DFT results

NbMnTe4 (P2/m) by LDA (remark: doubtful: it includes the strain energy of another functional's geometry) → formation energy -0.14 eV per atom
CdCu2HfSe2Te2 (Fmm2), (001) in-plane biaxial strain of +0.5% by r²SCAN (remark: without LO-TO splitting) → highest zone-center phonon frequency 227 cm⁻¹